Computed values

[r2SCAN] magnesium scandium sulfide thiospinel: modulus of rigidity = 29 GPa, E-modulus = 78 GPa